Calculated properties

C49 ZrSi₂(010) on cubic HfO₂(111); r2SCAN+rVV10; shortest distance across 2.22 Å; interface dipole -0.57 eV
film of Pd₂B on AlN(101̄0); r2SCAN with HSE06 band edges (remark: this method failed its lab check); electron barrier 2.26 eV; hole barrier 3.35 eV
film of WIr₃ on AlN(0001̄); r2SCAN; interface energy 2.66 J/m²
tetragonal AgAlSe₂(101)/cubic NbRuSb(100) heterojunction; r2SCAN+rVV10 with HSE06 band edges; valence offset (film less substrate) -0.69 eV; conduction offset (film less substrate) 0.63 eV
film of HfGe on InAlAs₂(001); r2SCAN; interface energy 0.59 J/m²
In_Si at the NiSi(010)/Si(001) interface, 2D concentration of 1.69×10¹⁴ atoms per cm²; HSE06 (remark: an idealized interface; the same calculation in r2SCAN failed its lab check); electron barrier 0.78 eV; hole barrier 0.37 eV
largely disordered Ni3Tl on amorphous HfO2 with 2 O/nm² between them; r2SCAN with HSE06 band edges (remark: a learned potential made the glass; doubtful); hole barrier 3.328 eV
GaN/a-Zr₀.₉Zn₀.₁O₁.₉ interface; r2SCAN with hybrid band edges (remark: a learned potential made the glass; this method failed a lab check: barrier for electrons); electron barrier 1.322 eV
film of ReB₂ on F-terminated diamond(110); r2SCAN with HSE06 band edges (remark: this method failed its lab check); electron barrier 0.79 eV; hole barrier 4.51 eV
Cr(110) bonded to Si-terminated 312 MAX-structured Ti₃SiC₂(0001); r2SCAN+rVV10 (remark: this method failed its lab check); work of separation 3.91 J/m²; work of adhesion (at most twice the metal's surface energy) 3.91 J/m²
GaAs0.8125Sb0.1875/AlAs on GaAs(110); HSE06+SOC; electron barrier from the first layer into the second 0.033 eV; hole barrier from the first layer into the second 0.894 eV; calculated first layer's gap 1.042 eV; calculated second layer's gap 1.969 eV
tetragonal FePt(100) on orthorhombic Ag₂O₃(110); r2SCAN+rVV10 with HSE06 band edges (remark: this method failed a lab check: a barrier's change between two metals on one substrate); electron barrier 0.24 eV; hole barrier 1.46 eV
monoclinic Ba₃As₁₄(011) on orthorhombic ZnAs(001); r2SCAN+rVV10; work of separation 0.17 J/m²; shortest distance across 2.43 Å; interface dipole -0.41 eV
Nb3Ta on amorphous Al2O3; r2SCAN (remark: a learned potential made the glass); work function of the parted electrode 3.773 eV; unrelaxed work of separation 2.799 J/m²
Al₀.₀₆₂₅Ga₀.₉₃₇₅N/AlN interface (substrate: Al₀.₆₂₅Ga₀.₃₇₅N(0001)); HSE06+SOC (remark: this method failed a lab check: barrier for holes); hole barrier from the first layer into the second 0.677 eV
Pnnm NiSb2(010) on R-3m Sb(0001); r2SCAN+rVV10; work of separation 0.54 J/m²; shortest distance across 3.05 Å; contact potential 0.64 eV
PbHfO₃/BaHf₀.₇₅Sn₀.₂₅O₃ interface (substrate: BaHf₀.₇₅Sn₀.₂₅O₃(001)); a dielectric-dependent hybrid+SOC (remark: this method failed a lab check: barrier for electrons); electron barrier from the first layer into the second 1.861 eV
Ga(010) bonded to rock salt-structured NaF(001); r2SCAN+rVV10 (remark: this method failed a lab check: a work of adhesion's change between two substrates); work of separation 0.22 J/m²; work of adhesion (at most twice the metal's surface energy) 0.22 J/m²; contact angle 147 degrees
largely disordered Al₃Pt gate on a-HfO₂, interfacial oxygen 7 nm⁻²; r2SCAN (remark: a learned potential made the glass; this method failed its lab check); effective work function 3.439 eV
film of NiGe on Cd₂SeTe(001); r2SCAN with HSE06 band edges (remark: this method failed a lab check: a barrier's change between two contacts on one III–V crystal; this method failed a lab check: a barrier's change between two nitrides or other such compounds on Si or Ge); electron barrier 0.12 eV; hole barrier 0.97 eV
Y₃Ag gate on a-Al₂O₃; r2SCAN (remark: a learned potential made the glass); work function of the parted electrode 3.026 eV
rhombohedral LiPb(011̄2) on monoclinic InNbO₄(010); r2SCAN+rVV10 with HSE06 band edges (remark: this method failed a lab check: a barrier's change between two metals on one substrate); electron barrier 0.93 eV; hole barrier 3.94 eV
largely disordered BeMo gate on a-ZrO₂, interfacial oxygen 2 nm⁻²; r2SCAN (remark: a learned potential made the glass; this method failed its lab check); effective work function 3.972 eV
F-43m AlAs(110) on P-4m2 InGaAs2(100) [zincblende (110)], fit 2; r2SCAN+rVV10 with HSE06 band edges (remark: not checked against measurements); valence offset (film less substrate) -0.83 eV; conduction offset (film less substrate) 0.59 eV